Within r2SCAN+rVV10, TlInSnBr4 (Cmcm, no. 63) is found to have an enthalpy of formation of -0.74 eV per atom.
Within r2SCAN, NaAc(CN2)2 (I422, no. 97) is found to have an enthalpy of formation of -0.81 eV per atom.
YAg2Zn2 (I4/mmm, no. 139) was studied in r2SCAN, where its enthalpy of formation equals -0.25 eV per atom.
Within r2SCAN, YPtZn2Al (Imm2, no. 44) is found to have an enthalpy of formation of -0.73 eV per atom.
Within r2SCAN, HfMn2Pd8 (C2/m, no. 12) is found to have an enthalpy of formation of -0.54 eV per atom.
Ag2GaGeTe4 (I-4, no. 82) was studied in r2SCAN+rVV10, where its enthalpy of formation equals -0.11 eV per atom.
Within r2SCAN, TaNb10 (C2/m, no. 12) is found to have an enthalpy of formation of 0.00 eV per atom.
Within r2SCAN, Mg16Al12S (R3m, no. 160) is found to have an enthalpy of formation of -0.03 eV per atom.
FrLiPo (P4/nmm, no. 129) was studied in r2SCAN+rVV10, where its enthalpy of formation equals -1.07 eV per atom.
Sc6P3SeS2 (C2/m, no. 12) was studied in r2SCAN, where its enthalpy of formation equals -1.92 eV per atom.
C10H11Cl5N2Re (P21/m, no. 11) was studied in r2SCAN+rVV10, where its enthalpy of formation equals -0.28 eV per atom.
Within r2SCAN+rVV10, CsKSiSeS2 (C2/m) is found to have an enthalpy of formation of -1.28 eV per atom.
Within r2SCAN+rVV10, Ba2MnTiSe6 (P-3m1, no. 164) is found to have an enthalpy of formation of -1.56 eV per atom.
Within r2SCAN, BaNbNiAs2 (I-4m2) is found to have an enthalpy of formation of -0.83 eV per atom.
Ba2CdUS5 (Cmc21) was studied in r2SCAN+rVV10, where its enthalpy of formation equals -1.92 eV per atom.
Within r2SCAN, LiSb3O8 (P21/c) is found to have an enthalpy of formation of -1.66 eV per atom.
Sc4MgRh3 (P4/mmm, no. 123) was studied in r2SCAN, where its enthalpy of formation equals -0.75 eV per atom.
Cs3TcN3 (C2/m, no. 12) was studied in r2SCAN+rVV10, where its enthalpy of formation equals -0.41 eV per atom.
Within r2SCAN+rVV10, VSe2 (R3m, no. 160) is found to have an enthalpy of formation of -0.85 eV per atom.
Within r2SCAN, CaBiRhO6 (P-31c, no. 163) is found to have an enthalpy of formation of -1.38 eV per atom.
Ga2TiF6 (C2/m, no. 12) was studied in r2SCAN+U+rVV10, where its enthalpy of formation equals -2.73 eV per atom.
Sr6AuP2N (P21/c) was studied in r2SCAN+rVV10, where its enthalpy of formation equals -0.93 eV per atom.
Ta5WMo4 (P4/mmm, no. 123) was studied in r2SCAN, where its enthalpy of formation equals -0.18 eV per atom.
Within r2SCAN+rVV10, LiGaHfCl6 (P-31c, no. 163) is found to have an enthalpy of formation of -1.86 eV per atom.